Formula & Space group & Case & Functional & Remark & Phonon thermal conductivity [W/(m K)] & Lattice thermal conductivity without isotope scattering [W/(m K)] & Lattice thermal conductivity at a grain size of 100 nm [W/(m K)] & Lattice thermal diffusivity α$_L$ [mm²/s] & C$_V$ per unit volume [MJ/(m³ K)] & Specific-heat-weighted anharmonic phonon linewidth in percent of frequency \\
\hline
beta-beryllium iodide & - & 300 K & r²SCAN+rVV10 & - & 0.73 & 0.73 & 0.59 & 0.65 & 1.12 & 1.5 \\
TaNiS$_5$ & Cmcm, no. 63 & 300 K & r²SCAN+rVV10 & metallic, and in good metals electrons carry most of the heat; the lattice part leaves out scattering by electrons, so may be too high & 13 & 13 & 7.5 & 6.3 & 1.99 & 0.97 \\
LiLa4AuO8 & Cmmm & at 300 K & DFT-r2SCAN & - & 4.9 & 4.9 & 3.7 & 2.1 & 2.35 & 3.3 \\
CuBSe$_2$ & Pna2$_1$, no. 33 & 600 K & DFT-r2SCAN & - & 3.3 & 3.3 & 1.9 & 1.4 & 2.34 & 3.1 \\